First-principles data

r2SCAN on r2SCAN+rVV10 geometries run on bare C54-TiSi2(001), surface Ti atom (bonded to H and 8 Si; level with the adsorbate-free surface's top heavy atom) beside intact adsorbed SiH(NMe2)3, coverage 0.64 per nm² (remark: the thin slab distorts; the surface is metastable, as it has a lower form) finished: Q_Bader of Ti (ground state) = 1.24 e, atoms-in-molecules (AIM) charge on Ti with the core vacancy present and its charge counted = 0.84 e